crystal; case; theory; remark; result
baddeleyite (zirconia); calcium-for-zirconium substitution paired with a nitrogen-for-oxygen substitution, charge +2, spin 1/2, on the O site with 3 Zr at a mean 2.09 Å, about C1 symmetry, nucleus: Zr with 7 O at 2.03 to 2.27 Å and 1 N at 2.58 Å, 2.58 Å from the atom with the most spin; DFT-HSE06; "the isotropic part is numerically unsure by about 3 MHz; the isotropic part lacks core polarization"; "smallest-magnitude principal value of the ⁹¹Zr hyperfine tensor -9.34 MHz; intermediate-magnitude principal value of the ⁹¹Zr hyperfine tensor -10.6 MHz; zirconium-91 principal hyperfine coupling (largest in magnitude) -13.8 MHz"
N diffusion along the Σ19 (116)[1-10] symmetric tilt grain boundary in bcc Mo; -; RPBE; the same calculation in r2SCAN missed its lab check; "energy barrier for interstitial nitrogen migration parallel to [1-10] 0.75 eV; energy barrier for interstitial nitrogen migration parallel to [33-1] 2.28 eV"